First-principles data

formula & system & theory & remark & result \\
\hline
NiSi(010) (clean surface, Pnma indexing, b = shortest axis) & surface Ni atom (bonded to 5 Si, and to Cr of the adsorbate; 0.1 Å above the adsorbate-free surface's top heavy atom) beside reacted Cr(CO)6 (split into C5CrO5 (on Ni and Si) and CO (on Ni)), at a coverage of 0.89/nm² & r2SCAN ΔSCF on r2SCAN+rVV10 geometries & its lab check passed, but had no case like this; the thin slab distorts; the surface is metastable, as it has a lower form; its calibration, in a metal, may not carry over; other products may be lower & core-level Ni 2p3/2 binding energy (from the Fermi level, calibrated to one measured line) 852.98 eV \\
bare NiAl(110) & surface Ni atom (bonded to 6 Al and 4 Ni, and to Si of the adsorbate; 0.1 Å below the adsorbate-free surface's top heavy atom) beside intact adsorbed SiH3, coverage 1.08 per nm² & RPBE ΔSCF on r2SCAN+rVV10 geometries & its lab check passed, but had no case like this & core-level Ni 2p3/2 binding energy (from the Fermi level, calibrated to one measured line) 853.10 eV; core-level Ni 2p3/2 binding-energy shift (relative to the substrate's own line) 0.22 eV \\